[PBEsol on HSE06 geometries] diamond cubic Si (Fd-3m), vanadium (V, which isn't a vacancy) on Si's site, charge 0, spin 1/2, about D2d symmetry (remark: the ground state is unsure; not a gapped ground state in this method; sensitive to the k-mesh): total silicon spin population = -0.48 electrons, total vanadium spin population = 1.49 electrons